Calculated properties

Li$_{2}$Mg$_{3}$GeSi (No. 160) by r2SCAN → nearest neighbours (Li–Mg) 2.65 Å, nearest neighbours (Li–Si) 2.67 Å, nearest neighbours (Mg–Si) 2.71 Å, nearest neighbours (Mg–Ge) 2.73 Å